Calculated properties

| crystal | system | functional | remark | isotropic hyperfine parameter a for ²⁷Al [MHz] | ²⁷Al anisotropic hyperfine constant b (A∥ = a + 2b) [MHz] |
|---|---|---|---|---|---|
| theta-Al₂O₃ | defect pair of N incorporated on the O sublattice and a H interstitial defect, charge -1, spin 1/2, on the O site with 3 Al at a mean 1.83 Å, about Cs symmetry, nucleus: Al with 4 O at 1.78 to 1.84 Å, 2.18 Å from the atom with the most spin, mean of 2 alike | PBEsol on HSE06 geometries | this charge is never the stable one; the isotropic part lacks core polarization | 226 | 14.3 |